1. a-SiO₂ (4.1 OH/nm²), band of the Si-O stretch of OH bonded to Hf and Si (mixed with the torsion of OH bonded to Si; 2 modes per cell) at the reacting site before the step O-H* + O-Hf(OH)3* → (O)2Hf(OH)2* + H2O (earlier: HfCl4 binds at O-H and loses Cl as HCl, then H2O replaces the grafted group's Cl with OH, releasing HCl (three times)), A_cell = 1.5 nm²: r2SCAN+rVV10 (remark: such values missed their lab check in r2SCAN+rVV10; one small patch, and a learned potential made the glass) harmonic wavenumber (intensity-weighted mean) 915 cm-1, harmonic wavenumber with D in place of H 837 cm-1